DFT results

## Ti grain boundary diffusion along the Σ9 (221)[11̄0] symmetric tilt boundary in fcc Rh
DFT (PBEsol) results
remark: the same calculation in r2SCAN missed its lab check
migration barrier of the pair of substitutional Ti and a vacancy on Rh sites (along [1-10]): 1.01 eV
migration barrier of the pair of substitutional Ti and a vacancy on Rh sites (along [11-4]): 1.36 eV
migration barrier of the Ti interstitial or interstitialcy (along [1-10]): 0.55 eV
migration barrier of the Ti interstitial or interstitialcy (along [11-4]): 1.53 eV